Relaxed structures from a DFT study of O on S's site at the I2 stacking fault on (0001) in CdS (P63mc)

They can include metastable forms and reference structures, such as a clean host or a free molecule. Learned potentials proposed many of the starting structures, and made any amorphous part.

A guest at one site (Cd96OS95), relaxed in r2SCAN:
192
Lattice="12.4917 -7.2121 0 0 14.4242 0 -2.082 -1.202 27.0713" pbc="T T T"
S 6.234 -3.598 2.531
S 10.401 -3.6 2.532
S 0.047 0.028 2.46
S 4.117 0.028 2.46
S 8.315 0.008 2.53
S 2.082 3.552 2.46
S 6.255 3.611 2.532
S 10.422 3.614 2.531
S 0 7.198 2.531
S 4.164 7.198 2.53
S 8.341 7.22 2.531
S 2.082 10.809 2.532
Cd 10.445 -6.016 3.331
Cd 4.152 -2.37 3.332
Cd 6.211 1.196 3.332
Cd 0.023 4.782 3.332
Cd 4.141 4.782 3.332
Cd 0.012 12.054 3.331
Cd 8.319 -2.398 3.365
Cd 2.082 1.202 3.436
Cd 10.41 1.202 3.354
Cd 8.336 4.813 3.366
Cd 2.082 8.405 3.366
Cd 6.246 8.415 3.354
S 10.42 -6.014 5.891
S 4.163 -2.393 5.891
S 8.328 -2.403 5.916
S 6.237 1.198 5.891
S 10.41 1.202 5.908
S 0.009 4.802 5.891
S 4.156 4.803 5.891
S 8.328 4.808 5.916
S 2.083 8.415 5.916
S 6.246 8.414 5.908
S 0.002 12.031 5.891
S 2.082 1.203 5.962
Cd 6.238 -3.603 6.74
Cd 10.417 -3.61 6.735
Cd 8.322 0.006 6.742
Cd 6.239 3.602 6.735
Cd 10.418 3.608 6.739
Cd -0.001 7.205 6.74
Cd 4.166 7.204 6.742
Cd 8.334 7.218 6.739
Cd 2.082 10.827 6.735
Cd -0.01 -0.006 6.769
Cd 4.175 -0.005 6.769
Cd 2.083 3.619 6.769
S 6.244 -3.606 9.294
S 10.41 -3.606 9.291
S -0.002 -0.001 9.316
S 4.168 -0.001 9.316
S 8.326 0.003 9.297
S 2.083 3.61 9.316
S 6.245 3.606 9.291
S 10.413 3.606 9.294
S -0.001 7.21 9.294
S 4.166 7.21 9.297
S 8.329 7.215 9.294
S 2.083 10.819 9.291
Cd 10.405 -6.005 10.142
Cd 4.163 -2.41 10.142
Cd 8.327 -2.404 10.131
Cd 2.083 1.203 10.143
Cd 6.251 1.207 10.146
Cd 10.411 1.202 10.135
Cd -0.005 4.81 10.142
Cd 4.171 4.81 10.146
Cd 8.329 4.809 10.126
Cd 2.082 8.413 10.13
Cd 6.247 8.415 10.135
Cd 0.002 12.014 10.142
S 10.407 -6.007 12.694
S 4.163 -2.406 12.694
S 8.325 -2.404 12.687
S 2.084 1.203 12.696
S 6.248 1.207 12.698
S 10.412 1.201 12.69
S -0.002 4.808 12.694
S 4.169 4.808 12.698
S 8.329 4.809 12.682
S 2.08 8.412 12.687
S 6.246 8.417 12.69
S 0.001 12.017 12.694
Cd 8.327 -4.806 13.54
Cd 2.082 -1.202 13.534
Cd 6.245 -1.2 13.533
Cd 10.406 -1.204 13.533
Cd 0 2.404 13.534
Cd 4.164 2.404 13.544
Cd 8.334 2.408 13.534
Cd 2.083 6.008 13.532
Cd 6.252 6.014 13.533
Cd 10.41 6.01 13.529
Cd 0.001 9.614 13.54
Cd 4.161 9.614 13.534
S 8.33 -4.809 16.095
S 2.08 -1.201 16.086
S 6.24 -1.198 16.087
S 10.408 -1.208 16.087
S 0 2.402 16.086
S 4.161 2.403 16.098
S 8.335 2.409 16.087
S 2.082 6.004 16.087
S 6.253 6.014 16.087
S 10.412 6.012 16.082
S 0 9.619 16.095
S 4.158 9.618 16.087
Cd 6.244 -3.605 16.922
Cd 10.416 -3.61 16.942
Cd -0.001 0 16.932
Cd 4.156 -0.003 16.943
Cd 8.327 0.001 16.921
Cd 2.075 3.602 16.943
Cd 6.248 3.608 16.923
Cd 10.412 3.615 16.942
Cd 0 7.21 16.922
Cd 4.164 7.211 16.921
Cd 8.337 7.21 16.942
Cd 2.081 10.826 16.942
S 6.244 -3.605 19.474
S 10.428 -3.618 19.496
S 0 0 19.484
S 4.144 -0.01 19.497
S 8.328 0.001 19.473
S 2.063 3.594 19.496
S 6.248 3.608 19.474
S 10.411 3.629 19.496
S 0 7.211 19.474
S 4.164 7.212 19.473
S 8.348 7.203 19.496
S 2.081 10.841 19.496
Cd 8.327 -4.807 20.304
Cd 6.243 -1.198 20.309
Cd 10.408 -1.206 20.309
Cd 4.165 2.405 20.304
Cd 8.333 2.406 20.309
Cd 2.083 6.006 20.309
Cd 6.249 6.014 20.309
Cd 0 9.616 20.304
Cd 4.159 9.617 20.309
Cd 2.057 -1.188 20.382
Cd 0 2.376 20.382
Cd 10.434 6.025 20.383
S 8.319 -4.802 22.853
S 2.032 -1.173 22.942
S 6.24 -1.192 22.861
S 10.404 -1.211 22.86
S 0 2.347 22.942
S 4.173 2.41 22.853
S 8.339 2.405 22.86
S 2.087 6.001 22.861
S 6.252 6.02 22.861
S 10.459 6.039 22.942
S 0 9.607 22.853
S 4.153 9.617 22.86
Cd 6.237 -3.601 23.683
Cd 10.405 -3.612 23.696
Cd 4.16 0.008 23.696
Cd 8.328 0.001 23.704
Cd 2.087 3.599 23.695
Cd 6.255 3.611 23.683
Cd 10.418 3.606 23.696
Cd 0 7.203 23.683
Cd 4.164 7.213 23.704
Cd 8.331 7.221 23.696
Cd 2.073 10.818 23.696
Cd 0 0.001 23.987
S 10.452 -3.687 26.241
S 6.226 -3.594 26.231
O 0 0.001 26.234
S 4.072 0.004 26.241
S 2.039 3.525 26.241
S 6.266 3.618 26.231
S 10.459 3.684 26.242
S 0 7.189 26.231
S 8.419 7.216 26.241
S 2.033 10.896 26.241
S 8.328 0.001 26.254
S 4.164 7.213 26.253
Cd -1.842 -1.063 26.965
Cd 1.842 -1.063 26.965
Cd 0 2.128 26.966
Cd 4.117 -4.774 27.052
Cd 8.309 -4.797 27.054
Cd 6.193 -1.178 27.052
Cd 4.182 2.415 27.054
Cd 8.375 2.438 27.052
Cd -2.076 5.953 27.052
Cd 2.076 5.953 27.052
Cd 6.299 6.034 27.052
Cd 0 9.595 27.054
